Simulation summary

| compound | symmetry | system | theory | remark | result | observed |
|---|---|---|---|---|---|---|
| TiHfO4 | No. 12 | - | DFT (PBEsol) | - | mean distance from Ti to its 6 nearest neighbours 1.964 Å | - |
| InGaAsSb | Pmm2 | neutral Sb-on-As antisite, 32-atom cell, from the pure elements | PET-OMat-S (machine-learned potential) | - | formation energy 0.26 eV | - |
| WC-type TaC (11-20) surface | - | t_film = 7.6 Å | DFT-LDA | doubtful: it includes the strain energy of another functional's geometry | surface energy 2.94 J/m2 | TaC (phase not stated): mean surface energy = 1.29 J/m² (1373 K) |
| Bi2MnSe2Te2 | No. 1 | I(Se) (next to 3 Bi), 1 in every 8 substituted | optB86b-vdW+U | doubtful | net spin moment of the cell 0.075 μB; largest spin moment on one atom 4.500 μB | - |
| Al3GaP2As2 | No. 1 | - | LAK | - | calculated widest gap near the Fermi level 2.154 eV; calculated gap between filled and empty levels 2.154 eV | - |
| In4GaSb2As3 | Cm | - | r²SCAN+D3(BJ) | doubtful: it includes the strain energy of another functional's geometry | energy of mixing from In4GaSb5 and In4GaAs5 in the Imm2 structure 10.69 meV/atom | - |
| cinnabar CdTe | - | Mn(Cd), 16.7% Mn-doped | DFT (PBEsol) | - | lattice constant a 4.494 Å; lattice constant c 10.21 Å; mean distance from the doped site to its 4 nearest neighbours 2.733 Å; change in volume per atom -2.010 % | - |
| Mo2W3 | No. 12 | - | DFT (PBEsol) | - | lattice constant a 9.945 Å; lattice constant b 3.142 Å; lattice constant c 7.033 Å; density 15.89 g/cm³; mean distance to the nearest neighbour 2.721 Å; β of the conventional cell 135.0 ° | - |
| CdMgSSe (11-20) surface | No. 156 | t_film = 8.3 Å | DFT (r2SCAN) | - | ionization energy 6.53 eV | - |
| MoWN2 | No. 156 | V(W)^{0} (site 1 of 2), 32-atom supercell, referenced to the pure elements | DFT (PBE) | doubtful | formation energy 0.08 eV | - |
| SnSiC2 | No. 156 | V(C)^{0} (site 4 of 6), supercell size: 36 atoms | PBE+D3(BJ) | doubtful | net spin moment of the cell 0.115 μB; largest spin moment on one atom 0.010 μB | - |
| SnTiAs2Te2 (100) surface | No. 44 | t_film = 3.6 Å | DFT (PBE) | - | ionization energy 4.91 eV | - |